DFT (r2SCAN) predicts that an O atom (bonded to 3 Ga at 1.86 to 1.97 Å) in amorphous InGaO_x (In/Ga = 1/2) (sample 3, generated by quenching, no defect introduced) (remark: such values missed their lab check; a learned potential made the glass) has a ¹⁷O NMR quadrupolar coupling parameter C_Q of 6.13 MHz and a quadrupole asymmetry parameter η of 0.26.